DFT results

When a Ga atom (with a share of the trapped electrons; neighbours O at 1.87, 1.91 and 1.92 Å; nearest metal In at 2.67 Å; 1.65 Å from the defect) at an O vacancy (charge 0; the missing O was bonded to 1 In and 1 Ga; nearest metals Ga at 1.6 Å, In at 1.7 Å, Ga at 2.8 Å, Zn at 3.0 Å and Ga at 3.7 Å) in amorphous In-Ga-Zn oxide (In:Ga:Zn = 1:4:1) is calculated with LAK on r2SCAN geometries (remark: such values missed their lab check; a learned potential made the glass), the quadrupole coupling C_Q of ⁷¹Ga is -18.4 MHz and the field-gradient asymmetry η is 0.56.